DFT results

r2SCAN+U run on langasite-type Sr3Fe3NbSi2O14 finished: slope of ω(P) for the highest-energy phonon = 3.7 cm-1/GPa, Grüneisen parameter of the highest-frequency mode = 0.36, min. Grüneisen γ (modes ≥ 50 cm-1) = -0.8, bulk modulus B = 96 GPa
r2SCAN meta-GGA run on VNiP in Pnma finished: slope of ω(P) for the highest-energy phonon = 3.4 cm-1/GPa, Grüneisen parameter of the highest-frequency mode = 1.48, min. Grüneisen γ (modes ≥ 50 cm-1) = 0.7, bulk modulus B = 181 GPa
r2SCAN+rVV10 run on MoSeS in P-6m2 finished: slope of ω(P) for the highest-energy phonon = 2.7 cm-1/GPa, Grüneisen parameter of the highest-frequency mode = 0.23, min. Grüneisen γ (modes ≥ 50 cm-1) = 0.19, bulk modulus B = 40 GPa
r2SCAN meta-GGA run on Zr3AlC2 MAX phase finished: slope of ω(P) for the highest-energy phonon = 3.9 cm-1/GPa, Grüneisen parameter of the highest-frequency mode = 0.98, min. Grüneisen γ (modes ≥ 50 cm-1) = 0.8, bulk modulus B = 149 GPa